DFT results

* Ru substituting for Al at the coincidence interface of Al3Sc(111) with N-terminated wurtzite AlN(000-1), one solute atom per 1.16 nm², matched at 4:13 surface cells, rotated by 13.9°, AlN strained by 3.2% and 3.2%: r2SCAN (remark: not checked against measurements; an idealized interface, with no sites tried inside the AlN; the conductor would break within itself first; the fracture surfaces are metastable) free surface segregation energy, bulk Al3Sc substitutional site → Al3Sc fracture surface (negative when surface-bound) -0.21 eV